Crystal	Symmetry	Case	Method	Remark	Result	expt.
Al4Ga4Te3SeS4	#156	uniaxial strain ∥ [11-20]: -4.5%	r2SCAN+D3(BJ)	-	energy relative to the unstrained cell 16.04 meV/atom; uniaxial stress, positive in tension -4.636 GPa	-
GeMo2C2Sn	#119	-	r2SCAN	-	density of states within about 0.2 eV of the Fermi level 0.651 states/eV per atom	-
Pt8Co4Fe	#12	pressurized to 8 GPa	PBEsol+DMFT	-	largest lasting moment of a d shell in the paramagnet 2.631 μB; largest instantaneous moment of a d shell 2.848 μB	-
Ti6CuCo5	#65	+2% (100) biaxial strain	MACE-MPA-0 (machine-learned potential)	-	volume 13.6 Å³ per atom	-
K3AlF6	Fm-3m	started as Immm	G0W0+BSE	-	binding energy of the lowest direct exciton 1.741 eV; refractive index at 589 nm with excitons 1.391	K3AlF6 (I41/a): refractive index 1.377 (at 589 nm)
TaTi2S2Se4	Cm	-1.5% biaxial strain in the (001) plane	vdW-DF-cx	-	density of states within about 0.2 eV of the Fermi level 0.434 states/eV per atom	-
PtNi5Co4	#38	under +1.8% shear between [100] and [001]	HSE06	doubtful: the cells may be in different spin or electronic states, so their differences needn't come from the stated change	magnetic moment 1.24 μB per atom	-
Au3AgPd4V4	#5	-1% (001) biaxial strain	r2SCAN	doubtful	energy relative to the unstrained cell 1.285 meV/atom; mean in-plane stress, positive in tension -1.362 GPa	-